Calculated properties

Compound	Symmetry	System	Method	Remark	Result
the reaction SiCl2* → SiCl* + Cl* on Sc/Si-terminated ScSi(010) (axes c < a < b)	-	-	harmonic transition-state theory on RPBE//rev-vdW-DF2	the barrier may be far too high, as the path may not begin at the reactant's lowest pose; only an estimate, as no saddle converged	log10 of the forward rate constant in s⁻¹ (200 °C) 8.5; log10 of the forward rate constant in s⁻¹ (300 °C) 9.2; log10 of the forward rate constant in s⁻¹ (400 °C) 9.8; log10 of the reaction probability per collision from the gas (300 °C) 0.0
Ni₂ScSi₂	I4/mmm	-	r2SCAN + Boltzmann transport	this method missed its lab check	phonon-limited resistivity at 373 K (along a) 27.0 μΩ cm; phonon-limited resistivity at 373 K (along c) 14.1 μΩ cm; phonon-limited resistivity at 373 K (averaged over directions) 20.7 μΩ cm
gas-phase dissociation HfCl2(NEt2)⁻ → HfCl(NEt2) + Cl⁻	-	-	ωB97M-V//ωB97X-D3(BJ)	not checked against measurements; the spin-orbit correction may lower a closed shell slightly too much	dissociation energy at 0 K 2.40 eV
V_O near the SiO₂/Si(001) interface, model 2	-	2.5 Å into the amorphous SiO2 from interface 1, at a site bonded to 2 Si	DFT-HSE06	one site in one model; this method missed its lab check	effective correlation energy U (charge +1) -1.65 eV
InMe2(OiPr) adsorbed on hydroxylated α-Al2O3(0001), with 15.3 bridging OH per nm²	-	coverage 0.73 per nm², intact	HSE06-D3//r2SCAN+rVV10	not checked against measurements; counts from the monomer, though the vapour can be largely dimers	adsorption energy (negative if bound) -2.15 eV
AlNi	Pm-3m	defect pair formed by two off-centre C-on-Ni substitutionals, CsCl type structure, 108-site supercell, 1.39 Å apart, on lattice sites 2.86 Å apart, sharing 2 host neighbours, one C beside 1 Ni and 4 Al, one C beside 4 Al	DFT-r2SCAN	not checked against measurements; the lone C has another site of nearly the same energy; may include binding to the vacancy beside C	binding energy (positive if they attract) 1.523 eV
the reaction CH3Cl* → CH3* + Cl* on Si-terminated HfSi(210) (axes b < c < a)	-	-	rev-vdW-DF2	-	C-Cl distance in the transition state (breaking bond) 2.39 Å; magnitude of the transition state's imaginary frequency (rigid slab) 326 cm-1; net Bader charge on the adsorbate in the transition state -0.45 e; zero-point correction to the forward barrier -0.09 eV
bare RuAl (110) substrate	-	C atom (in C6H15NSi; bonded to 3 H and C; one of 4 alike) of reacted SiH3(NiPr2) (split into C6H15NSi (on Al and Ru) and 2 × H (on Ru)), coverage 1.00 per nm²	r2SCAN on r2SCAN+rVV10 geometries	other products may be lower; the hole is probably overscreened in this small cell; a charge-transfer final state, so the main line may lie higher	Bader charge of C (with the core hole, counting its charge) -1.10 e; adsorbate's gain of Bader electrons with the core hole (which overstates the charge transfer) 0.56
rock-salt TiN	Fm-3m	-	RPBE	not checked against measurements	ballistic conductance per area (across the (001) plane) 1.10 ×10¹⁵ S/m²; ballistic conductance per area (across the (110) plane) 1.23 ×10¹⁵ S/m²; ballistic conductance per area (across the (111) plane) 1.30 ×10¹⁵ S/m²; ballistic conductance per area (mean over all planes) 1.22 ×10¹⁵ S/m²
product complex of the gas-phase protolysis Rh(Me-amd)(CO)2 + HCl → RhCl(CO)2 + HMe-amd	-	singlet; HMe-amd: N,N'-dimethylacetamidine, Me-amd: N,N'-dimethylacetamidinate	ωB97X-D3(BJ)	-	Rh-N distance (bond that the reaction breaks) 2.10 Å; Rh-N Mayer bond order (bond that the reaction breaks) 0.34; H-Cl distance (bond that the reaction breaks) 2.44 Å; H-Cl Mayer bond order (bond that the reaction breaks) 0.08; Rh-Cl distance (bond that the reaction forms) 2.34 Å; Rh-Cl Mayer bond order (bond that the reaction forms) 0.72
low-cristobalite SiO₂ (101) facet terminated by single silanols at 4.9/nm²	-	surface O atom (bonded to H and Si, and to Hf of the adsorbate; level with the adsorbate-free surface's top heavy atom) beside the adsorbed product of the step O-Hf(NEtMe)3* + MeNH2 → O-Hf(NHMe)(NEtMe)2* + HNEtMe (earlier: Hf(NEtMe)4 binds at O-H and loses NEtMe as HNEtMe), coverage 0.61 per nm²	r2SCAN+rVV10	the product may have lower forms	bond length O-H 0.97 Å; bond length O-Si 1.65 Å; bond length O-Hf (to the adsorbate) 2.51 Å
W(110), with half a layer of O in threefold hollows (2×1)	-	etch step HF(g) → F (on 1 W) + H (on 1 O) (HF splitting its H-F bond, starting over W and O), 1.13 nm² cell	r2SCAN+rVV10	not checked against measurements	adsorption energy before reaction (negative if bound) -0.43 eV; reaction energy (from the separated reactants to the product) -0.76 eV
the reactant complex of the gas-phase abstraction Ir(MeCp)(chd) + CH3 → Ir(cyclo[C(CH2)CHCHCHCH])(chd) + CH4	-	doublet; chd: 1,3-cyclohexadiene	ωB97X-D3(BJ)	-	entropy at 298 K and 1 bar relative to the separated reactants -104.1 J/(mol K); total Hirshfeld charge on the first reactant's atoms 0.00 e; net spin population on the first reactant's atoms 0.02
GaAs (F-43m) with Mg on 6.25% of the Ga sites (1.4×10²¹ cm⁻³)	-	periodic array of neutral dopants, at the undoped r2SCAN lattice, no spin-orbit coupling	DFT-r2SCAN	not checked against measurements	Fermi level below the valence band edge (undoped host with as many holes in jellium) 0.346 eV
the aqueous cleavage of the Si-Si bond of Si(OH)-Si across the dimer of a nine-atom cage cut from Si(100) and capped with H (a cluster model of silicon) by F⁻	-	3 further explicit waters, etchant at 1 mol/L, associative path	LC-ωPBE-D3(BJ)/SMD//B3LYP-D4	this method missed its lab check	Gibbs energy of the reactant complex relative to the separated reactants (25 °C) 21.6 kJ/mol; Gibbs energy of the first transition state relative to the separated reactants (Si-F forms, 25 °C) 79.1 kJ/mol; Gibbs energy of the first intermediate relative to the separated reactants (adduct, 25 °C) 40.1 kJ/mol; Gibbs energy of the second transition state relative to the separated reactants (Si-Si breaks, 25 °C) 58.9 kJ/mol; Gibbs energy of the second intermediate relative to the separated reactants (with the bond broken and a new group on the center, 25 °C) 49.5 kJ/mol; Gibbs energy of the third transition state relative to the separated reactants (H transfer, 25 °C) 56.1 kJ/mol
fcc Cu(111)/F (12 atoms/nm²)/fcc Cu(111) interface	-	listed from the bottom up, close-packed rows parallel, the two leads aligned	DFT-r2SCAN	an idealized interface	net Bader charge per area of the F -9.0 e/nm²